According to r2SCAN meta-GGA, ZrTiN (zirconium titanium nitride) (Cmmm, orthorhombic) has a volumetric mass density of 5.98 g cm⁻³, a cohesive energy per atom of 6.44 eV per atom and a density of states at the Fermi level of 0.488 per eV per atom.
According to r2SCAN meta-GGA, Cu2HgSiTe2Se2 (Fmm2) has a volumetric mass density of 6.32 g cm⁻³ and a cohesive energy per atom of 3.05 eV per atom.
According to r2SCAN+rVV10, Ba3ThTe7 (barium thorium telluride) (Imm2, orthorhombic) has a volumetric mass density of 6.05 g cm⁻³, a formation energy ΔEcp relative to the most competing phases of 27 meV/atom and a cohesive energy per atom of 4.34 eV per atom.
At the optB86b-vdW level, intermetallic Pb4Bi (R-3m, rhombohedral) shows a volumetric mass density of 11.12 g cm⁻³, a formation energy ΔEcp relative to the most competing phases of 26 meV/atom and a density of states at the Fermi level of 0.54 per eV per atom.
According to r2SCAN meta-GGA, Ba4BiO6 (barium bismuth oxide) (R-3c, rhombohedral) has a volumetric mass density of 6.74 g cm⁻³, a formation energy ΔEcp relative to the most competing phases of 35 meV/atom, a cohesive energy per atom of 4.87 eV per atom and a density of states at the Fermi level of 0.09 per eV per atom.
According to r2SCAN meta-GGA, intermetallic SrPtIn4 (Cmcm, orthorhombic) has a volumetric mass density of 8.34 g cm⁻³, a formation energy ΔEcp relative to the most competing phases of -1 meV/atom, a cohesive energy per atom of 3.46 eV per atom and a density of states at the Fermi level of 0.32 per eV per atom.
At the optB86b-vdW level, BiAsTe3 (R3m, rhombohedral) shows a volumetric mass density of 7.09 g cm⁻³ and a formation energy ΔEcp relative to the most competing phases of 20 meV/atom.
According to HSE06 hybrid DFT, SrNdCrO4 (I4mm) has a volumetric mass density of 6.40 g cm⁻³ and a formation energy ΔEcp relative to the most competing phases of -12 meV/atom.
At the r2SCAN meta-GGA level, Th2HfB6C3 (P6/mmm) shows a volumetric mass density of 9.11 g cm⁻³, a formation energy ΔEcp relative to the most competing phases of 0 meV/atom, a cohesive energy per atom of 7.17 eV per atom and a density of states at the Fermi level of 0.26 per eV per atom.
According to r2SCAN+rVV10, rutile (TiO2) has a volumetric mass density of 4.28 g cm⁻³, a formation energy ΔEcp relative to the most competing phases of 9 meV/atom and a cohesive energy per atom of 6.91 eV per atom. When it is measured, the density is 4.25 g/cm³ (rutile, synthetic) and the cohesive energy is 6.63 eV per atom (rutile).
At the r2SCAN+rVV10 level, beta-Ga2O3 shows a volumetric mass density of 5.98 g cm⁻³ and a cohesive energy per atom of 5.07 eV per atom. As measured, it has a density of 5.88 g/cm³ (β, X-ray density) and a cohesive energy of 4.9031 eV per atom (β, monoclinic, 0 K).
At the r2SCAN meta-GGA level, Y2ZrO5 (yttrium zirconium oxide) (C2/c, monoclinic) shows a volumetric mass density of 5.30 g cm⁻³, a formation energy ΔEcp relative to the most competing phases of 85 meV/atom and a cohesive energy per atom of 7.28 eV per atom.
According to r2SCAN+U, Y3AlO (Pm-3m) has a volumetric mass density of 4.89 g cm⁻³, a formation energy ΔEcp relative to the most competing phases of 12 meV/atom and a density of states at the Fermi level of 0.57 per eV per atom.
According to r2SCAN meta-GGA, Sr3CaS4 (Cmmm) has a volumetric mass density of 3.38 g cm⁻³, a formation energy ΔEcp relative to the most competing phases of 14 meV/atom and a cohesive energy per atom of 4.86 eV per atom.
At the r2SCAN+U level, Mg2MnAsO6 (P1, triclinic) shows a volumetric mass density of 4.65 g cm⁻³ and a formation energy ΔEcp relative to the most competing phases of 92 meV/atom.
According to r2SCAN+rVV10, Ho3InN (holmium indium nitride) (Pm-3m, cubic) has a volumetric mass density of 9.68 g cm⁻³ and a density of states at the Fermi level of 0.36 per eV per atom.